First-principles data

- Na2Bi2S3Se in Imm2: SCAN (remark: doubtful: it includes the strain energy of another functional's geometry) ΔHf -0.77 eV per atom
- Cu2ZnSiTe4 in I-42m: MACE-MPA-0 (machine-learned potential) ΔHf -0.21 eV per atom
- NbTaMo2 in Fm-3m, cubic: GGA-PBE ΔHf -0.15 eV per atom
- Sn5GePb4 in Imm2, orthorhombic: GGA-PBE ΔHf 0.16 eV per atom
- YInZr2N4 in Cmmm, orthorhombic: PET-OMat-S (machine-learned potential) ΔHf -1.19 eV per atom
- Ti3SnC4 in P-43m, cubic: GGA-PBE (remark: doubtful: it includes the strain energy of another functional's geometry) ΔHf 0.10 eV per atom
- Cs2AgYBr6 in P4/mmm, tetragonal: GGA-PBEsol ΔHf -1.67 eV per atom
- SiS2 (silicon disulfide) in P6222, hexagonal: GGA-PBE ΔHf -0.39 eV per atom [lab value: SiS2 (Ibam): formation enthalpy -250.6 kJ/mol (298 K)]
- SnGeSeTe in P4mm, tetragonal: SevenNet-l3i5 (machine-learned potential) ΔHf -0.26 eV per atom
- BaCoPtGa2 in P21/c, monoclinic: GGA-PBE ΔHf -0.51 eV per atom
- PbSiGe2 in P3m1, trigonal: DFT-LDA (remark: doubtful: it includes the strain energy of another functional's geometry) ΔHf 0.27 eV per atom
- Cd3HgSe4 in R-3m: AM05 (remark: doubtful: it includes the strain energy of another functional's geometry) ΔHf -0.35 eV per atom
- MnIrCoNi5 in Pmmm, orthorhombic: SevenNet-0 (machine-learned potential) ΔHf 0.00 eV per atom
- InSc2F9 in Cmmm, orthorhombic: GGA-PBEsol ΔHf -3.48 eV per atom
- Cd2SbCl in P3m1: GGA-PBE ΔHf -0.34 eV per atom
- ScNbS4 in P-6m2: GGA-PBE (remark: doubtful: it includes the strain energy of another functional's geometry) ΔHf -1.07 eV per atom
- Nb6AlSiC4 in P-6m2, hexagonal: revPBE ΔHf -0.62 eV per atom
- TlGeI3 in Pm-3m: PET-OMat-S (machine-learned potential) ΔHf -0.51 eV per atom
- Al3PAs2 in I-4m2, tetragonal: GGA-PBE ΔHf -0.53 eV per atom
- Al6Se5S in Cm: PBE+D3(BJ) ΔHf -0.70 eV per atom
- Mo2S3Te in P-6m2, hexagonal, P3m1 ordering, 15% unlike pairs: GGA-PBE (remark: doubtful: it includes the strain energy of another functional's geometry) ΔHf -0.66 eV per atom
- SrCaHfSnO6 in I-4, tetragonal: GGA-PBE (remark: doubtful: it includes the strain energy of another functional's geometry) ΔHf -2.81 eV per atom
- FeAsI in Pmn21, orthorhombic: SevenNet-0 (machine-learned potential) ΔHf -0.05 eV per atom
- stannite Cu2HgSnSe4 in I-42m: PET-OMat-S (machine-learned potential) ΔHf -0.27 eV per atom
- MgSiO3 in Cm: SevenNet-0 (machine-learned potential) (remark: doubtful: it relaxed to a cell whose proportions differ from the given one's by over 8%) ΔHf -2.51 eV per atom [lab value: MgSiO3 (orthoenstatite, Pbca): formation enthalpy -1546 kJ/mol (298 K)]
- PrCo4B in P6/mmm, hexagonal: GGA-PBE ΔHf -0.19 eV per atom
- MgLa2O4 in I4/mmm, tetragonal: GGA-PBE ΔHf -3.03 eV per atom
- MoSeTe in R3m, rhombohedral: GGA-PBEsol (remark: doubtful: it includes the strain energy of another functional's geometry) ΔHf -0.39 eV per atom
- Pd3RuGe2Si2 in Pm, monoclinic: AM05 ΔHf -0.54 eV per atom
- WMoS4 in P-6m2, hexagonal: PBEsol+D3(BJ) ΔHf -1.07 eV per atom
- IrPt3Ni4Si8 in Pm, monoclinic: PET-OMat-S (machine-learned potential) ΔHf -0.57 eV per atom
- PbZnSe2 in P-6m2, hexagonal: PET-OMat-S (machine-learned potential) (remark: doubtful: it includes the strain energy of another functional's geometry) ΔHf -0.41 eV per atom